Computed values

compound; symmetry; system; functional; result
ordered MgSe0.8S0.2; Cmc21, no. 36; wavelength: 355, thickness: 2000, diameter: 80, bias: 5, gap: HSE06, bands: semilocal; a photodiode's simulation (drift-diffusion, with HSE06's gap and AMSET on r2SCAN's bands); "QE (λ = 355 nm) 0.00 %; bandwidth-efficiency product (BEP) 0.00 GHz"
magnesium telluride; F-43m, no. 216; -; a photodiode's simulation (drift-diffusion, with HSE06's gap and AMSET on r2SCAN's bands); QE (λ = 355 nm) 100 %